Simulation summary

Within rVV10, YScAl2N4 in P4/mmm is found to have a volume of 11.4 Å3/atom. Within DFT-r2SCAN, ZnLiCsSe$_{2}$ in I-4m2 is found to have a formation energy of -1.28 eV/atom. Sn$_{2}$CaO$_{5}$ in C2/c was studied in AM05, where its conduction-band effective mass equals 0.30 m₀. Within DFT-r2SCAN, Al$_{2}$ScN$_{3}$ in P3m1 (under 8 GPa pressure) (remark: without LO-TO splitting) is found to have a highest phonon wavenumber at q = 0 (without LO–TO splitting) of 828 1/cm. KNa2Au3BiSb in R3m was studied in PET-OMat-S+D3(BJ) (machine-learned potential), where its elastic constant C$_{44}$ equals 17.66 GPa, its Hill-averaged Poisson ratio equals 0.325, its aggregate compressional wave velocity V$_{P}$ equals 2.435 km s⁻¹, its transverse sound velocity v$_{t}$ of the polycrystalline aggregate equals 1.241 km s⁻¹ and its Debye temperature from elastic constants equals 140.5 K. Be2Zn3S2Se3 in R3m was studied in PET-OMat-S (machine-learned potential), where its volume equals 19.8 Å3/atom. SnCaRb$_{2}$O$_{4}$ in P2/m was studied in DFT-r2SCAN, where its formation energy equals -2.07 eV/atom. NbCoSi in F-43m was studied in DFT-HSE06, where its frequency of the lowest Γ-point optical mode (negative values denote imaginary frequencies) equals 290.9 1/cm.